Computed values

crystal, space group, system, functional, result
ordered InSe0.75S0.25, "P3m1, trigonal", -, PET-OMat-S+D3(BJ) (machine-learned potential), VRH shear modulus G 14.51 GPa; modulus of elasticity (Hill average) 37.05 GPa; stiffness matrix element C11 65.24 GPa; stiffness matrix element C12 23.52 GPa; stiffness matrix element C13 13.54 GPa; stiffness matrix element C33 33.80 GPa
ordered W0.5Mo0.5Se2, "P-6m2, hexagonal", "+1.6% (0001) biaxial strain, out-of-plane dimension fixed", TASK, hole eff. mass (directional harmonic avg.) 0.730 mₑ
Sc3TlN, "Pm-3m, cubic", -, DFT-PBE, electronic density of states at the Fermi level N(E_F) 0.478 states/eV per atom; VRH shear modulus G 78.63 GPa; modulus of elasticity (Hill average) 188.6 GPa; stiffness matrix element C11 206.9 GPa; stiffness matrix element C12 53.37 GPa; stiffness matrix element C44 79.90 GPa
Sr2ZrTiO6, "Amm2, orthorhombic", -, DFT-PBEsol, mass density 5.170 g/cc; average distance from each atom to its closest neighbor 2.062 Å; cell length a 7.940 Å; unit-cell edge length b 5.730 Å; c-axis lattice parameter 5.793 Å; mean bond length between the Sr site and its 5 nearest neighbours 2.699 Å